Computed values

Q: What does r2SCAN meta-GGA give for an interstitial N atom in monoclinic HfO2 (spin state with total moment 0 μB for defect charge -1 and 1 μB for defect charge -2) (remark: one charge is never the lowest (negative U); one vibration describes it poorly; from an extrapolated curve; such barriers missed their lab check, and real ones can be far lower)?
A: The Eb,n (classical, CC diagram, q = -1 before capture) is 0.41 eV and the non-radiative electron-capture barrier by Marcus theory, starting from charge state -1 is 0.29 eV.

Q: What does DD-r2SCAN give for Sc on Ga's site next to interstitial H in wurtzite GaN (P63mc) (net spin 1 μB at charge 0 and 0 μB at charge -1) (remark: one charge is never the lowest (negative U); the pair isn't bound at some charges; from an extrapolated curve; such barriers missed their lab check, and real ones can be far lower)?
A: The classical hole trapping barrier from configuration-coordinate potential energy curves, defect charge -1 before capture is 0.62 eV.

Q: What does DD-r2SCAN give for interstitial O in α-quartz SiO2 (P3221) (net spin 1 μB at charge +1 and 0 μB at charge 0, in a metastable form at charge +1) (remark: such barriers missed their lab check, and real ones can be far lower)?
A: The classical hole trapping barrier from configuration-coordinate potential energy curves, defect charge 0 before capture is 0.11 eV and the ΔEb for h⁺ capture (Marcus), initial charge state 0 is 0.07 eV.

Q: What does HISS give for the B-H pair (B_Si–H_i) in β-Si3N4 (P6_3/m) (total spin moment of 0 μB in the 0 charge state and 1 μB in the -1 charge state, with a metastable structure in the 0 charge state) (remark: a lower electronic state was found; one charge is never the lowest (negative U); the carrier changes its orbital on the way; one vibration describes it poorly; from an extrapolated curve; such barriers missed their lab check, and real ones can be far lower)?
A: The Eb,n (classical, CC diagram, q = 0 before capture) is 0.39 eV.

Q: What does HISS give for the Pt-Sn pair (Pt_Si–Sn_Si) in Si (spin state with total moment 0 μB for defect charge +2 and 1 μB for defect charge +1) (remark: the carrier changes its orbital on the way; from an extrapolated curve; such barriers missed their lab check, and real ones can be far lower)?
A: The Eb,n (classical, CC diagram, q = +2 before capture) is 2.20 eV.

Q: What does HISS give for a vacancy of O next to a vacancy of O in InGaZnO4 (P2/m) (with its cations ordered, on the O site with 2 Ga + 2 Zn neighbours at a mean 1.99 Å and the O site with 2 Ga + 2 Zn neighbours at a mean 1.99 Å, net spin 1 μB at charge +1 and 0 μB at charge 0, in a metastable form at charge +1) (remark: one charge is never the lowest (negative U); such barriers missed their lab check, and real ones can be far lower)?
A: The Eb,n (classical, CC diagram, q = +1 before capture) is 0.00 eV, the non-radiative electron-capture barrier by Marcus theory, starting from charge state +1 is 0.00 eV, the classical hole trapping barrier from configuration-coordinate potential energy curves, defect charge 0 before capture is 0.82 eV and the ΔEb for h⁺ capture (Marcus), initial charge state 0 is 0.68 eV.

Task: estimate the HSE06 hybrid DFT result for interstitial W in 4H-SiC (P63mc) (net spin 0 μB at charge +4 and 1 μB at charge +3) (remark: an unsure charge correction; such barriers missed their lab check, and real ones can be far lower).
Answer: classical hole trapping barrier from configuration-coordinate potential energy curves, defect charge +3 before capture 0.07 eV and ΔEb for h⁺ capture (Marcus), initial charge state +3 0.07 eV